First-principles data

We ran HSE06 + transition-state theory with r2SCAN prefactors on an O vacancy in amorphous In2O3 (180-atom sample no. 6) (remark: a learned potential made the glass; not checked against measurements; corrected for the glass's own relaxation) and found that its lg(D / cm² s⁻¹) at 100 °C for q = +2 is -17.1 and its lg(D / cm² s⁻¹) at 200 °C for q = +2 is -13.1.
When the reaction Ca* + HfCl4(g) → [1 Hf in Ca's place, with 2 Cl adsorbed]* + CaCl2(g) at a top Ca atom (originally bonded to 5 O) on clean CaO(100) (1.37 nm² surface cell) is calculated with RPBE//r2SCAN+rVV10 (remark: not checked against measurements), the reaction energy ΔE of the surface conversion is -1.94 eV.
When the etch step *Hf + *OH + HF(g) + HF(g) → *Hf-F + HF(g) + H2O(g) (HF turning OH into H2O, with a second HF as the proton's relay) on amorphous HfO2 with 6.7 OH per nm² (1.19 nm² cell) is calculated with rev-vdW-DF2//r2SCAN+rVV10 (remark: not checked against measurements; one patch of a glass that a learned potential made), the combined adsorption energy of the two reactant molecules before reaction (negative = exothermic) is -1.41 eV, the energy of the separated products relative to the separated reactants is 0.39 eV, the reaction energy from the separated reactants to the separated products, at the best site found is -0.72 eV and the reaction energy with products still adsorbed, relative to the separated reactants is -1.41 eV.
When the etch step (*O)2SiF2 + F(g) → (*O)SiF3 + *O• (F• breaking the Si-O back bond, from the Si side) on amorphous SiO2 with 4.1×10¹⁴ F atoms/cm² (Si site with initial d(Si–F) = 1.56, 1.58 Å and d(Si–O) = 1.60, 1.61 Å, 1.45 nm² supercell) is calculated with r2SCAN+rVV10 (remark: this method missed its lab check on barriers; one patch of a glass that a learned potential made; one site of one small amorphous model; semilocal DFT tends to lower or remove radicals' barriers; the surface is metastable, as it has a lower form), the E(TS) − E(adsorbed state) is 0.08 eV, the transition state energy with respect to the separated reactants is -0.35 eV and the barrier height for the reverse reaction is 0.23 eV.
We ran PBEsol on adsorbed S* on the (0001) facet of Ru (space group P63/mmc, No. 194) (S at a mid-terrace hcp site, coordinated to 3 terrace Ru atoms, one S every 8.1 Å along the step direction, B-type step (close-packed, triangular microfacet), unreconstructed stepped (01-19) surface with alternating A/B steps and terraces averaging 10.5 Å wide) (remark: converged only to about 0.04 eV) and found that its change in work function (Φ − Φ_clean) is 0.01 eV.
We ran HSE06//r2SCAN+rVV10 on a single rhodium adatom supported on monolayer PtS2 in the 1T phase (remark: the same calculation in r2SCAN+rVV10 missed its lab check on barriers) and found that its activation energy for adatom hopping along the easiest direction is 0.180 eV.
When an ordered monolayer of the phosphonic acid C10H6F17O3P (R-PO(OH)2 → RPO3H* + ½ H2, R = 1H,1H,2H,2H-perfluorodecyl) on bare (0001)-oriented titanium surface is calculated with rev-vdW-DF2 (remark: not checked against measurements; r2SCAN+rVV10's magnetism here may be an artefact; a small difference, which magnifies errors; at one density or more, a packing with broken molecules is lower, so the layer may not last; at one density or more, without spin, though the layer may be magnetic; at one density or more, a packing that reacted further is lower, so the layer may not last), the reaction energy per additional molecule as coverage goes from 2.69 to 3.37 nm⁻² (negative if favourable) is -4.3 eV.
We ran r2SCAN ΔSCF on r2SCAN+rVV10 geometries on a surface Cu atom (bonded to 9 Cu, and to O of the adsorbate; 0.1 Å above the adsorbate-free surface's top heavy atom; one of 2 alike) beside the adsorbed product of the step Cu(acac)2 → Cu(acac)* + acac* on bare Cu(111) (coverage 1.14 per nm²) (remark: its lab check passed, but had no case like this; the product may have lower forms) and found that its Cu 2p3/2 binding energy (referenced to the Fermi level, calibrated to one measured line) is 932.40 eV, its Cu 2p3/2 core-level shift with respect to the substrate line is -0.41 eV, its initial-state contribution to the Cu 2p3/2 core-level shift relative to the substrate peak is -0.42 eV and its final-state contribution to the Cu 2p3/2 core-level shift relative to the substrate peak is 0.01 eV.
When (CH3)2NNH2(ads) → N(CH3)2(ads) + NH2(ads) on Cp-precovered Ir(111) (1.9 (Cp) per nm²) (surface cell area 1.61 nm²) is calculated with harmonic transition-state theory on optB88-vdW//rev-vdW-DF2 (remark: the same calculation in rev-vdW-DF2 missed its lab check on clean surfaces' barriers; the layer has a lower arrangement that the search missed; any barrier to entering the layer is left out; may be too fast, as any rise to the separated fragments isn't counted), the log10(sr) at 300 °C, with sr the reactive sticking coefficient without blocking by the layer is 0.0.
When the reaction C2H2* → CHC* + H* on Al/Cu-terminated η2-CuAl(001) (axes b < c < a) is calculated with RPBE//rev-vdW-DF2 (remark: not checked against measurements), the ΔEr (each adsorbed species calculated separately) is 0.95 eV.
We ran HSE06 on r2SCAN geometries on an O atom (bonded to 2 In and 2 Zn; 3.23 Å from the defect) at an O vacancy (charge +2; the missing O was bonded to 2 In and 2 Zn; nearest metals Zn at 2.1 Å, Zn at 2.5 Å, In at 2.5 Å, Zn at 2.9 Å and In at 2.9 Å) in non-crystalline In-Zn oxide of metal composition In:Zn = 1:3 (remark: such values missed their lab check; a learned potential made the glass; includes a lasting rearrangement of the glass) and found that its ¹⁷O C_Q is 1.45 MHz.
We ran rev-vdW-DF2 on the reaction SiH4* + Cl* → SiH3* + HCl* on Rh(211) precovered with 5.6 Cl per nm² (1.07 nm² cell) (remark: this method missed its lab check on clean surfaces' barriers; an adsorbed state may be short-lived; only an estimate, as no saddle converged) and found that its Ea,rev (from separately adsorbed products) is 2.09 eV.
We ran LAK on r2SCAN geometries on ZnS in the cubic F-43m structure with 3.12% of the S atoms replaced by Cl (8.0×10²⁰ cm⁻³) (periodic neutral impurities, r2SCAN lattice of the undoped host, spin-orbit coupling neglected) (remark: not checked against measurements; the sampled k-points may miss some valleys) and found that its EF relative to the CB edge is 0.893 eV.
We ran ωB97X-D3(BJ) on the transition state of the gas-phase protolysis Pt(CH3)2(cod) + CH3CH2OH → Pt(CH3CH2O)(CH3)(cod) + CH4 (singlet path; cod: 1,5-cyclooctadiene) and found that its breaking Pt–C bond length is 2.40 Å, its MBO of the breaking Pt–C bond is 0.48, its breaking H–O bond length is 1.24 Å, its MBO of the breaking H–O bond is 0.40, its length of the developing platinum–oxygen bond is 2.27 Å and its Pt–O Mayer bond order (forming bond) is 0.30.
When Au on Zr's site in ZrSiO4 (space group I41/amd) is calculated with HSE06, the full width at half maximum of the emission band at room temperature for electron capture at charge -1 is 0.80 eV.
We ran transition-state theory on HSE06-D3(BJ)//r2SCAN+rVV10 on the etch step (*Ge)(*GeF)2GeF + HCl(g) → (*Ge)(*GeF)GeClF + *GeHF (HCl breaking the Ge-Ge chain bond) on Ge(110):F (1 F per top Ge) (1.36 nm² surface cell) (remark: r2SCAN+rVV10 missed its lab check on barriers) and found that its common logarithm of the rate in s⁻¹ per empty site for crossing the barrier from the gas at 1 Torr and 25 °C is -25.2, its common logarithm of the rate in s⁻¹ per empty site for crossing the barrier from the gas at 1 Torr and 250 °C is -13.2, its common logarithm of the rate in s⁻¹ per empty site for crossing the barrier from the gas at 1 Torr and 600 °C is -6.7, its log10 of the forward rate constant (s⁻¹) at 25 °C, starting from the adsorbed reactant is -19.5, its log10 of the forward rate constant (s⁻¹) at 250 °C, starting from the adsorbed reactant is -6.0 and its log10 of the forward rate constant (s⁻¹) at 600 °C, starting from the adsorbed reactant is 1.3.
We ran optB86b-vdW on r2SCAN geometries on vacancy-mediated K diffusion in Pd2Si (space group P-62m, No. 189) (on the Pd sublattice, in a pair with one Pd vacancy) (remark: not checked against measurements; the host rearranges differently round the pair and the lone vacancy) and found that its solute–vacancy binding energy (positive = attractive) is 0.56 eV.
When a Cl atom occupying a C lattice site (ClC) in 4H-SiC (space group P63mc, No. 186) (4H, 1×10²⁰ cm⁻³ neutral defects on hexagonal carbon sites, each with 1 unpaired electron, isotropic average) is calculated with HSE06 (partly with r2SCAN force constants) + T-matrix and Boltzmann transport (remark: the same calculation in r2SCAN missed its lab check; leaves out scattering by the defect's spin or reorientation; from a small supercell, whose images affect the defect strongly), the κL at 200 K is 414 W/(m K), the κL at 400 K is 162 W/(m K) and the κL at 600 K is 108 W/(m K).
We ran PBE0-D3(BJ)/SMD//B3LYP-D4 with 12 explicit outer waters on the aqueous equilibrium [Cr(C2O4)(H2O)4]⁺ ⇌ [Cr(C2O4)(OH)(H2O)3] + H⁺ (ligand, in any protonation state: oxalate) (remark: the same calculation in ωB97M-V/SMD missed its lab check; the method's mean absolute error on like measurements is 2.2 log units) and found that its acid ionization constant (pK_a) at 25 °C is 3.8.
When gaseous MoCpCl (name: chloro(cyclopentadienyl)molybdenum) is calculated with G0W0@ωB97X-D3(BJ)//ωB97X-D3(BJ) (remark: not checked against measurements), the ionization energy of occupied level 7, counted from the highest, degenerate levels grouped is 11.9 eV, the ionization energy of occupied level 8, counted from the highest, degenerate levels grouped is 13.7 eV, the ionization energy of occupied level 9, counted from the highest, degenerate levels grouped is 13.9 eV, the ionization energy of occupied level 10, counted from the highest, degenerate levels grouped is 14.5 eV, the ionization energy of occupied level 11, counted from the highest, degenerate levels grouped is 18.2 eV and the ionization energy of occupied level 12, counted from the highest, degenerate levels grouped is 18.6 eV.
We ran HSE06 on C on N's site in GaAl7N8 (space group Cm) (an ordered alloy, on the 2a site with 3 Al + 1 Ga neighbours at a mean 1.91 Å) and found that its d_min(C–N), q = +3 is 1.18 Å and its displacement of C from the lattice site in charge state +3 is 2.27 Å.
We ran r2SCAN-D4/SMD//B3LYP-D4 with no outer waters on the aqueous conversion of [Co(C2H3O2)2(H2O)4]⁺ (octahedral, singlet, ligand bound by 2 carboxyl O) to [Co(C2H3O2)(C2H4O2)(OH)(H2O)3]⁺ (octahedral, quintet, ligand bound by 2 carboxyl O, protonated at carboxyl O) (balanced by liquid water; ligand, in any protonation state: acetate) (remark: not checked against measurements) and found that its ΔG⦵ at 25 °C is 41.9 kJ mol⁻¹.
We ran HSE06 ΔSCF on r2SCAN geometries on a Ge–F defect pair (GeY–FO) in cubic Y2O3 (charge +2, on the Y site with 6 O at 2.25 to 2.33 Å, atom: F with 3 Y at 2.26 to 2.32 Å, 4 O at 2.77 to 2.91 Å and 1 Ge at 2.89 Å, part of the defect) (remark: such values missed their lab check, which had only other elements) and found that its F 1s XPS chemical shift vs. F on the O site (q = +1) is -0.21 eV.
We ran HSE06 on r2SCAN geometries on an O atom (bonded to 2 In and 2 Zn; 3.80 Å from the defect) at an O vacancy holding one H (charge +1; as H on metal; the missing O was bonded to 4 Zn; nearest metals Zn at 1.9 Å, Zn at 2.0 Å, Zn at 2.1 Å, Zn at 3.1 Å and Zn at 3.1 Å) in amorphous In-Zn oxide (In:Zn = 1:5) (remark: such values missed their lab check; a learned potential made the glass) and found that its ¹⁷O C_Q is -3.38 MHz.
When an In atom (bonded to 5 O; 3.72 Å from the defect) at an O vacancy holding one H (charge +1; as H on metal; the missing O was bonded to 3 Ga; nearest metals Ga at 2.0 Å, Ga at 2.1 Å, Ga at 2.2 Å, In at 3.5 Å and In at 3.7 Å) in amorphous In-Ga oxide (In:Ga = 1:5) is calculated with HSE06 on r2SCAN geometries (remark: such values missed their lab check, which had only other elements; a learned potential made the glass), the ¹¹⁵In quadrupole coupling C_Q (eQV_zz/h) is -307 MHz.
When the gas-phase dissociative electron attachment e⁻ + CrO2H(NMe2) → CrO2H + NMe2⁻ is calculated with r2SCAN-D4//ωB97X-D3(BJ) (remark: not checked against measurements; the double hybrid and the other functionals disagree), the reaction threshold energy from thermochemistry at 0 K is 3.05 eV.
When gaseous RuH(PF3) (name: hydrido(trifluorophosphine)ruthenium) is calculated with G0W0@ωB97X-D3(BJ)//ωB97X-D3(BJ) (remark: not checked against measurements), the ionization energy of occupied level 13, counted from the highest, degenerate levels grouped is 18.7 eV, the ionization energy of occupied level 14, counted from the highest, degenerate levels grouped is 21.9 eV, the ionization energy of occupied level 15, counted from the highest, degenerate levels grouped is 37.5 eV and the ionization energy of occupied level 16, counted from the highest, degenerate levels grouped is 39.0 eV.
We ran HSE06 on r2SCAN+rVV10 geometries on an SnS-type monolayer of SnGeSSe (Ge and Se above, Sn and S below) (relaxed from a polar start) (remark: not checked against measurements) and found that its in-plane electric polarisation (P_2D) is 419 pC/m, its out-of-plane electrostatic potential difference Δφ, vacuum above minus below is -0.451 V and its metal-ion effective charge averaged over its polar off-centering is 4.5 e.
When an O atom (bonded to 3 Ga; to 1 In and 3 Ga without the defect; 3.18 Å from the defect) at an O vacancy (charge +2; the missing O was bonded to 1 In and 2 Ga; nearest metals Ga at 2.3 Å, Ga at 2.4 Å, In at 2.6 Å, Zn at 2.8 Å and Ga at 3.1 Å) in amorphous In-Ga-Zn oxide (In:Ga:Zn = 2:3:1) is calculated with LAK on r2SCAN geometries (remark: such values missed their lab check; a learned potential made the glass; includes a lasting rearrangement of the glass), the ¹⁷O C_Q is 3.87 MHz.
When a freestanding (001)-oriented monoclinic ZrO2 (P21/c) thin film with a thickness of 6 cation layers (2×1 lateral cell (54 Å²), no adsorbates, 2 substitutional Nd at Zr sites and 1 V_O, dopants in the subsurface cation layer) is calculated with one-shot HSE06 on r2SCAN+rVV10 orbitals and geometries (remark: not checked against measurements; includes a lasting rearrangement of the host), the solution energy of Nd taking up hexagonal Nd2O3 and giving off monoclinic ZrO2 is -0.291 eV per Nd.
We ran RPBE on H diffusion along the coincidence-site-lattice interface between Cu(111) and Al-terminated α-Al2O3(0001) (13:4 lattice match, 13.9° rotation, strains of -4.2% and -4.2% in Al2O3) (remark: the same calculation in r2SCAN missed its lab check; an idealized interface; the cell's two interfaces act on each other across the thin layer) and found that its Em(H_i) along [-101] is 0.28 eV and its Em(H_i) along [1-21] is 0.28 eV.
We ran rev-vdW-DF2 on CO bound to the Si-terminated (210) face of HfSi (unit cell with b < c < a) and found that its shortest C–Hf bond length between adsorbate and surface is 2.14 Å, its shortest O–Hf bond length between adsorbate and surface is 2.30 Å and its C–O bond length in the adsorbate is 1.23 Å.